1. Hg2PbSSe2 in P-3m1: GGA-PBE density of states within about 0.2 eV of the Fermi level 0.165 states/eV per atom, shear modulus (Hill average) 16.12 GPa, Young's modulus (Hill average) 44.09 GPa, elastic constant C11 78.38 GPa, elastic constant C12 45.51 GPa, elastic constant C13 42.58 GPa
2. GaAuO2 in P3m1: PBE+D3(BJ) (remark: doubtful) density of states within about 0.2 eV of the Fermi level 0.294 states/eV per atom
3. TiZr3Si4 in Pm, uniaxially strained by -2% along [010]: LDA density of states within about 0.2 eV of the Fermi level 0.301 states/eV per atom
4. TaBiS2Se2 in P3m1, external pressure of 1.5 GPa: PBE+D3(BJ) density of states within about 0.2 eV of the Fermi level 0.693 states/eV per atom
5. VHgPb3P4 in P-43m, external pressure of 8 GPa: GGA-PBE (remark: doubtful) density of states within about 0.2 eV of the Fermi level 0.486 states/eV per atom
6. rock salt HfB: GGA-PBE density of states within about 0.2 eV of the Fermi level 0.556 states/eV per atom, mean Fermi velocity 6.755 10⁵ m/s
7. HfTaCSi in R3m, on the lattice of HfWCSi: LDA density of states within about 0.2 eV of the Fermi level 0.705 states/eV per atom, mean Fermi velocity 3.540 10⁵ m/s
8. PdAs2 in I4/mmm: LDA (VWN) density of states within about 0.2 eV of the Fermi level 0.412 states/eV per atom, mean Fermi velocity 7.888 10⁵ m/s
9. GaCuS2 in P3m1, (10-10)-plane biaxial strain: +2%: GGA-PBE (remark: doubtful: the average over energy may be far from the value at the Fermi level itself, and can even change the other way) density of states within about 0.2 eV of the Fermi level 0.154 states/eV per atom
10. PbSi3C2Ge2 in Cm: GGA-PBE density of states within about 0.2 eV of the Fermi level 0.247 states/eV per atom
11. Si3C2Ge in I-4m2: SCAN density of states within about 0.2 eV of the Fermi level 0.192 states/eV per atom
12. orthorhombic NiGe, (100)-plane biaxial strain: -2.4%: GGA-PBEsol density of states within about 0.2 eV of the Fermi level 0.293 states/eV per atom, mean in-plane stress, positive in tension -4.478 GPa